Calculated properties

At the PBEsol ΔSCF on HSE06 geometries level, an O atom (bonded to 1 H at 0.98 Å and 2 Ga at 1.86 to 1.90 Å; bonded to the added H; 4.2 Å into the amorphous InGaZnO4 from the interface) at a Ga vacancy with added 2 H (charge +2; spin moment 1 μB; 2.3 Å into the amorphous InGaZnO4 from the interface) in a stack of amorphous HfO2/amorphous InGaZnO4 heterostructure (remark: atoms' shifts narrowly missed their lab check; one small model of the interface; includes a wider rearrangement of the stack; atoms move off their sites) shows an initial-state component of the O 1s binding-energy shift, referenced to the average peak position inside the pristine a-InGaZnO4 of 0.92 eV and a core-hole screening part of the oxygen 1s XPS peak shift from the mean position inside the defect-free amorphous InGaZnO4 layer of 0.94 eV.